[HSE06@PBE] MoTe2, sheet: ionization energy = 5.0 eV
[DFT (LDA)] AuLi3 [Fm-3m] (remark: without LO-TO splitting): maximum zone-center phonon frequency (no LO-TO splitting) = 392 1/cm
[DFT-PBEsol] α-GeTe, biaxially strained by -0.8% in the (10-10) plane: theoretical band-gap energy = 0.3 eV; vs experimental value: unstrained GeTe (R3m): optical gap = 0.8 eV (crystalline, approximate absorption edge, probably Burstein-shifted above the true gap)
[optB88-vdW] t-ZrO2, biaxially strained by +3.6% in the (001) plane: theoretical band-gap energy = 3.2 eV; vs experimental value: unstrained ZrO2 (tetragonal, P42/nmc): band gap = 5.8 eV
[DFT-PBEsol] Ge3N4 [I-43d], -0.75% biaxial strain in the (111) plane: volume = 11 Å^3/atom
[MACE-MPA-0 (machine-learned potential)] Pb7S2Se5 [R-3m] (remark: without LO-TO splitting): maximum zone-center phonon frequency (no LO-TO splitting) = 240 1/cm
[PBE+D3(BJ)] ScB3N4 [P-6m2]: volume = 11 Å^3/atom
[DFT (LDA)] N2OBr [R-3m]: density of states within about 0.2 eV of the Fermi energy = 0.537 states/eV per atom
[DFT-PBE] ZrSc2PbO6 [P21/c] (remark: doubtful): hole effective mass (harmonic mean over directions) = 2.550 m_e
[AM05] AsAlN2 [P3m1]: density of states within about 0.2 eV of the Fermi energy = 0.306 states/eV per atom
[PET-OMat-S (machine-learned potential)] CdAg2GeSe4 [Fmm2]: volume = 27 Å^3/atom
[DFT-PBEsol] PbMgLa2 [P63/mmc]: formation enthalpy = -0.2 eV/atom
[GFN1-xTB (tight binding)] WMoS2Se2 [P3m1], +2% biaxial strain in the (0001) plane, other dimensions held: strain energy per atom = 8.648 meV/atom, half-trace of the in-plane stress tensor (compression negative) = 3.660 GPa
[PBE+D3(BJ)] Ca4PSbO [I4mm], +1.6% biaxial strain in the (001) plane, other dimensions held: hole effective mass (harmonic mean over directions) = 0.325 m_e, strain energy per atom = 5.329 meV/atom, half-trace of the in-plane stress tensor (compression negative) = 2.180 GPa
[PET-MAD-S 1.6 (machine-learned potential)] Zn2CdSe3 [P3m1], +0.5% uniaxial deformation along [11-20]: volume = 25 Å^3/atom
[PET-MAD-S 1.6 (machine-learned potential)] InGa2P3 [Cm], +1.5% uniaxial strain along [100]: volume = 22 Å^3/atom